| compound | space group | method | result |
|---|---|---|---|
| hexagonal Rb$_{2}$Se$_{2}$ | P$\bar{6}$2m, hexagonal | r²SCAN+rVV10 | mean atomic volume 38.1 A^3/atom |
| cubic MgIr$_{2}$Si | Fm$\bar{3}$m, cubic | DFT (PBEsol) | mass density 13.64 g/cm3; Fermi-level density of states 0.24 per eV per atom |